Computed values

At the r2SCAN+rVV10 level, PtAsS4 in C2/m shows a theoretical band gap including spin-orbit coupling of 0.00 eV.
According to r²SCAN, V4WMn5 in P4/mmm, no. 123 has a saturation magnetisation μ_0M_s of 0.22 T and a spin polarisation at the Fermi level of 39 %.
According to r²SCAN, CaScAgIn in F-43m, no. 216 has a number of 3d electrons per scandium atom in filled states of 1.7, a centre of gravity of the occupied Sc 3d states with respect to the Fermi energy of -1.35 eV, a number of 4d electrons per silver atom in filled states of 9.8, a centre of gravity of the occupied Ag 4d states with respect to the Fermi energy of -4.88 eV, a number of 5s electrons per indium atom in filled states of 1.4 and a centre of gravity of the occupied In 5s states with respect to the Fermi energy of -5.56 eV.
At the r²SCAN level, La4Ag3Sn in I4/mmm shows an EFG V_zz (La) of 3.29 ×10²¹ V/m², a La quadrupolar asymmetry parameter η_Q of 0.32, a magnitude of the La quadrupole coupling constant of 16.4 MHz, a highest NQR transition frequency for La of 3.47 MHz, an EFG V_zz (Sn) of -1.95 ×10²¹ V/m² and a Sn quadrupolar asymmetry parameter η_Q of 0.00.
According to r²SCAN, CaYCuS3 in Pnma, no. 62 has an electron effective mass along [010] of 0.34 mₑ, an electron mass parallel to the a-axis of 1.0 mₑ and an electron effective mass along c of 2.7 mₑ.
According to r²SCAN, Na3RuO5 in P3_121, no. 152 has a largest sphere-integrated spin magnetic moment of 0.43 μ_B.
At the r2SCAN shifted to the HSE06 gap level, BaSrCeZrO6 in P-1, no. 2 shows a refractive index at 589 nm for light polarized at 38° to b of 2.05, a refractive index n for 589 nm light polarised at 35° to the c axis of 2.05 and a n (λ = 589 nm, E at 27° to a) of 2.07.
At the r²SCAN level, YZrFe4 in F-43m, no. 216 shows a number of 4d electrons per yttrium atom in filled states of 2.4, a centre of gravity of the occupied Y 4d states with respect to the Fermi energy of -2.15 eV, a number of 4d electrons per zirconium atom in filled states of 3.1, a centre of gravity of the occupied Zr 4d states with respect to the Fermi energy of -2.02 eV, a number of 3d electrons per iron atom in filled states of 6.7 and a centre of gravity of the occupied Fe 3d states with respect to the Fermi energy of -2.36 eV.
At the r²SCAN level, Ta4CoC2 in Cmcm, no. 63 shows a number of 5d electrons per tantalum atom in filled states of 3.9, a centre of gravity of the occupied Ta 5d states with respect to the Fermi energy of -3.40 eV, a number of 3d electrons per cobalt atom in filled states of 7.8, a centre of gravity of the occupied Co 3d states with respect to the Fermi energy of -2.50 eV, a number of 2p electrons per carbon atom in filled states of 3.3 and a centre of gravity of the occupied C 2p states with respect to the Fermi energy of -4.81 eV.
At the r²SCAN level, Y3Ga4Si2 in C2/m shows a bare Drude plasma energy of 3.88 eV, a smallest principal Drude plasma energy ħω_p of 3.31 eV, a lowest plasmon energy of 14.78 eV, a solar absorptance α_s (opaque) of 46 %, a daylight transmittance of a 10 nm film of 18 % and a hyperbolic bandwidth of 0.00 eV.
According to r2SCAN+rVV10, Rb3BP2 in C2/c has a shear modulus of elasticity of 9.0 GPa, a modulus of elasticity of 23.4 GPa, a Poisson's coefficient ν of 0.30, a density ρ of 2.87 g/cm³, a K of 19.9 GPa and a universal anisotropy index (5G_V/G_R + K_V/K_R − 6) of 0.87.
At the r2SCAN shifted to the HSE06 gap level, Lu3AuO6 in P-1, no. 2 shows a RI (long-wavelength limit) of 2.15, an electronic contribution to the dielectric constant of 4.61, a refractive index n (λ = 589 nm) of 2.21, a long-wavelength Δn of 0.287, a Δn at 589 nm of 0.342 and a reciprocal dispersive power of 23.